Computed values

Crystal	Space group	Case	Method	Remark	Result
CH3C* adlayer on ε-TaN(10-11) (N termination)	-	1.12 nm² cell	RPBE//rev-vdW-DF2	not checked against measurements; the surface itself rearranges; a forced packing, past saturation	average formation energy per adsorbate at a coverage of 11.6 nm⁻², relative to gas-phase CH4 and H2 3.51 eV
amorphous In-Ga-Zn-O (In:Ga:Zn = 5:1:6)	-	In atom (bonded to 6 O; to 5 O without the defect; 2.56 Å from the defect) at interstitial H (charge -1; as a hydroxyl; nearest metals Zn at 2.4 Å, Zn at 2.5 Å, In at 2.6 Å, In at 2.6 Å and In at 3.1 Å)	LAK on r2SCAN geometries	such values missed their lab check, which had only other elements; a learned potential made the glass; it may ionize in a larger cell; metals trap two of the electrons, and in HSE06 such forms are almost never as stable as charge +1; includes a lasting rearrangement of the glass	quadrupole coupling constant C_Q of ¹¹⁵In 105 MHz
lone Re atom on free-standing defective graphene with a two-atom vacancy	-	-	RPBE on r2SCAN+rVV10 geometries	the same calculation in r2SCAN+rVV10 missed its lab check; a second code binds it more weakly	maximum binding energy over all sites, relative to the free atom (positive = bound) 6.83 eV; saddle-point energy for passing through, measured from the free-atom limit -5.09 eV
amorphous In-Ga-Zn-O (In:Ga:Zn = 1:1:2)	-	O atom (bonded to 1 Ga and 2 Zn; 2.70 Å from the defect) at an O vacancy (charge 0; the missing O was bonded to 1 In and 2 Zn; nearest metals In at 1.8 Å, Zn at 1.8 Å, Zn at 2.2 Å, Zn at 2.8 Å and In at 3.4 Å)	r2SCAN meta-GGA	not checked against measurements; a learned potential made the glass; with the core hole its sign may differ	O 1s binding energy shift in the initial-state approximation, relative to the O mean in the pristine film 0.22 eV; initial-state oxygen 1s core-electron binding energy minus that of the same atom without the defect 0.29 eV
antipolar orthorhombic Pbca Hf0.5Zr0.5O2 with a gallium cation fraction of 6.25% and a compensating oxygen-vacancy concentration of 1.56% of O sites	-	clamped to the polar phase's (001) plane at +1% biaxial strain, in its own lowest orientation, one quasi-random Hf15Zr15Ga2O63 cell	HSE06 on r2SCAN+rVV10 geometries	not checked against measurements	highest occupied state relative to that of the polar Pca2_1 film (anion alignment) 0.00 eV; conduction-band-minimum shift from the polar Pca21 film's value, anion-aligned 0.16 eV
gas-phase reaction In(allyl) → In + allyl	-	-	r2SCAN-D4//ωB97X-D3(BJ)	not checked against measurements; a structure keeps a stray imaginary mode	BDE at 0 K 1.81 eV
I2 intrinsic stacking fault on (0001) in a random hcp Ru0.917Ti0.083 alloy	-	without segregation	r2SCAN meta-GGA	rough	fault-normal dilatation 0.07 Å
intermediate in the aqueous cleavage of the Si-H bond of Si(SiH3)3-H (a cluster model of silicon) by HO2⁻ (keeping its O-O bond)	-	3 further explicit waters, etchant at 1 mol/L, associative path; at this point: adduct	ωB97M-V/SMD//B3LYP-D4	-	WBI of the Si–H bond to the leaving group 0.74; IAO net charge q(Si) of the central atom 0.20 e; leaving-hydrogen IAO charge -0.26 e; Wiberg bond index (WBI) for the new Si-O bond 0.29
an O vacancy near the interface of Hf0.5Zr0.5O2/SiO2 on Si(001)	-	1.7 Å into the amorphous Hf0.5Zr0.5O2 from interface 2, the first interface of SiO2 with Hf0.5Zr0.5O2, total charge +1, reaction: H in the O vacancy → the vacancy + H on a nearby anion	HISS	one path at one site in one model; not checked against measurements	forward barrier height 2.19 eV; reverse barrier 0.39 eV; reaction energy ΔEr (EFS − EIS) 1.80 eV
the product complex of the gas-phase reaction Hf(CH3O)(MeCp)2(CH3) + Si(NH2)4 → Hf(MeCp)2(CH3)(NH2) + Si(NH2)3(OCH3)	-	singlet; second reactant: a molecular model of an amino group; surface modeled: silicon nitride	r2SCAN-D4//ωB97X-D3(BJ)	not checked against measurements	H_rel (298 K, separated reactants as zero) -15.4 kJ mol⁻¹
the reaction Nb(N(CH3)2)5* → Nb(N(CH3)2)4* + N(CH3)2* on Si-terminated NbSi2(10-12)	-	-	RPBE//rev-vdW-DF2	this method puts whole depositions too far uphill	reaction energy at infinite separation of the adsorbed species -1.41 eV
Pt2Al3	P-3m1	r2SCAN structure	r2SCAN meta-GGA	-	ballistic-limit conductance per cross-sectional area, current crossing the (0001) plane 0.320 ×10¹⁵ S/m²; ballistic-limit conductance per cross-sectional area, current crossing the (10-10) plane 0.483 ×10¹⁵ S/m²; ballistic-limit conductance per cross-sectional area, current crossing the (11-20) plane 0.485 ×10¹⁵ S/m²; ballistic-limit conductance per cross-sectional area, current crossing the (10-11) plane 0.439 ×10¹⁵ S/m²